Calculated properties

Tl6SCl4 in P4/mnc, (100) slab, outermost layer a half layer of Tl2S, subsurface Tl, from the bulk band edges; r2SCAN+rVV10; electron affinity χ: 3.0 eV
Ba3Zn6Si4TeO20 in C2/m, (100) slab, outermost layer 2 O, subsurface O and, on the other side, outermost layer 3 O, subsurface BaZn2Te; r2SCAN meta-GGA; average surface energy: 1.05 J/m2; filled surface-state position with respect to the VB maximum: 0.98 eV; average of the principal surface stresses (mean of both faces, tension positive): -0.1 N/m
cation-ordered wurtzite Zn3WN4, Zn on the W site; DD-RSH-CAM; transition level ε(3+/2+) measured from the VBM: 0.37 eV; transition level ε(3+/2+) measured down from the CBM: 3.84 eV; transition level ε(2+/+) measured from the VBM: 1.62 eV; transition level ε(2+/+) measured down from the CBM: 2.59 eV; transition level ε(2−/3−) measured from the VBM: 2.49 eV; transition level ε(2−/3−) measured down from the CBM: 1.72 eV
BaPt4Si4 in I4/m, (110) slab, outermost layer Si, subsurface Pt and, on the other side, outermost layer Pt, subsurface Si; r2SCAN meta-GGA; average surface energy: 1.07 J/m2; average of the principal surface stresses (mean of both faces, tension positive): 3.5 N/m
RbYS2 in R-3m, Y on the Rb site; r2SCAN+rVV10 with HSE06 band edges (remark: further charges may be stable); emission FWHM at 300 K for hole capture in charge state +1: 0.38 eV
CsAsSe2 in Pbca, Br replacing Se, 8c position, (x, y, z) = (0.14, 0.03, 0.42); HSE06 hybrid DFT; transition level ε(+/0) measured from the VBM: 0.91 eV; donor ionization energy (+/0): 1.09 eV; acceptor ionization energy (0/−): 1.31 eV; transition level ε(0/−) measured down from the CBM: 0.69 eV
tetragonal aluminum sulfide, F replacing S, Wyck. 16h, x/a = 0, y/b = 0.01, z/c = 0.08, allowed chemical potentials that minimize the defect's E_f; r2SCAN with HSE06 band edges; formation energy at the VBM for charge state +1: -0.96 eV; formation energy at the VBM for charge state 0: 1.58 eV; formation energy at the VBM for charge state -1: 4.79 eV
HfZrO4 in Pc, interstitial O next to interstitial O, an ordered alloy; HSE06 hybrid DFT; transition level ε(2+/0) measured from the VBM: 1.09 eV; transition level ε(2+/0) measured down from the CBM: 4.50 eV